r²SCAN+rVV10 predicts that the (201) surface of K2CuV2O7 in P-421m has a specific surface energy of 0.52 J m-2.